Computed values

Sr3YIrO6 [R-3c]
functional: r2SCAN
n(Y 4d) per atom summed over filled states: 1.3
centre of gravity of the occupied Y 4d states with respect to the top of the valence band: -3.93 eV
n(Ir 5d) per atom summed over filled states: 7.1
centre of gravity of the occupied Ir 5d states with respect to the top of the valence band: -2.59 eV
n(O 2p) per atom summed over filled states: 5.1
centre of gravity of the occupied O 2p states with respect to the top of the valence band: -3.54 eV

BaAu2Te2S6 [P-1]
functional: r²SCAN+rVV10
n(Te 5p) per atom summed over filled states: 3.1
n(S 3p) per atom summed over filled states: 4.7
centre of gravity of the occupied S 3p states with respect to the top of the valence band: -2.34 eV

Ba3Ag2Zn9 [Immm]
functional: r2SCAN
n(Ba 5p) per atom summed over filled states: 6.0
occupied Ba 5p band center relative to the Fermi level: -14.07 eV
n(Ag 4d) per atom summed over filled states: 9.9
occupied Ag 4d band center relative to the Fermi level: -5.12 eV
n(Zn 3d) per atom summed over filled states: 10
occupied Zn 3d band center relative to the Fermi level: -7.42 eV

Sc2ZrGa9 [P4/mmm]
functional: r2SCAN
n(Sc 3d) per atom summed over filled states: 2.1
occupied Sc 3d band center relative to the Fermi level: -2.37 eV
n(Zr 4d) per atom summed over filled states: 3.3
occupied Zr 4d band center relative to the Fermi level: -2.80 eV
n(Ga 4s) per atom summed over filled states: 1.1
occupied Ga 4s band center relative to the Fermi level: -6.56 eV

Gd2HfO5 [Pnma]
functional: r2SCAN
n(Gd 5d) per atom summed over filled states: 1.2
centre of gravity of the occupied Gd 5d states with respect to the top of the valence band: -2.23 eV
n(Gd 4f) per atom summed over filled states: 7.1
centre of gravity of the occupied Gd 4f states with respect to the top of the valence band: -2.07 eV
n(Hf 5d) per atom summed over filled states: 1.8
centre of gravity of the occupied Hf 5d states with respect to the top of the valence band: -2.97 eV

CsCuCrTe2Se [P2_1/m]
functional: r²SCAN+rVV10
n(Te 5s) per atom summed over filled states: 1.8
occupied Te 5s band center relative to the Fermi level: -11.15 eV
n(Te 5p) per atom summed over filled states: 4.6
occupied Te 5p band center relative to the Fermi level: -2.60 eV
n(Se 4p) per atom summed over filled states: 4.9
occupied Se 4p band center relative to the Fermi level: -2.71 eV

CsK2Cu2F7 [I4/mmm]
functional: r²SCAN+U
n(F 2p) per atom summed over filled states: 5.8
centre of gravity of the occupied F 2p states with respect to the top of the valence band: -2.89 eV

Ca2MgPt3Si4 [P-4m2]
functional: r2SCAN
n(Pt 5d) per atom summed over filled states: 9.1
occupied Pt 5d band center relative to the Fermi level: -4.27 eV
n(Si 3p) per atom summed over filled states: 3.3
occupied Si 3p band center relative to the Fermi level: -3.44 eV

ScAgBi2 [P4/mmm]
functional: r2SCAN
n(Bi 6p) per atom summed over filled states: 3.6
occupied Bi 6p band center relative to the Fermi level: -3.16 eV

NaLa2InS5 [Cmc2_1]
functional: r2SCAN
n(S 3p) per atom summed over filled states: 4.8
centre of gravity of the occupied S 3p states with respect to the top of the valence band: -1.92 eV

Sr3Al4Si2 [C2/m]
functional: r2SCAN
n(Al 3p) per atom summed over filled states: 2.6
occupied Al 3p band center relative to the Fermi level: -2.44 eV
n(Si 3p) per atom summed over filled states: 3.5
occupied Si 3p band center relative to the Fermi level: -2.73 eV

Na3RhPu3S8 [R-3m]
functional: r2SCAN
n(Rh 4d) per atom summed over filled states: 7.8
occupied Rh 4d band center relative to the Fermi level: -2.68 eV
n(Pu 6d) per atom summed over filled states: 2.1
n(Pu 5f) per atom summed over filled states: 5.2
occupied Pu 5f band center relative to the Fermi level: -1.29 eV
n(S 3p) per atom summed over filled states: 4.6